Computed values

compound; system; theory; remark; apparent barrier (transition state vs. separated reactants) [eV]; E_a from the adsorbed state [eV]
clean TiN(100) surface; "reaction [C5H7N2]* + Ru(tmm)(CO)3 → [C5H7N2]Ru(tmm)(CO)2* + CO (Ru(tmm)(CO)3 = tricarbonyl(trimethylenemethane)ruthenium) at a full inhibitor layer of 1,3-dimethylimidazol-2-ylidene (bound by IMe → C5H7N2* + ½ H2; 3.4 per nm²), less one molecule per cell,, surface cell area 1.78 nm²"; optB88-vdW//r2SCAN+rVV10; "not checked against measurements; from a constrained structure, not a true saddle"; 2.88; 3.77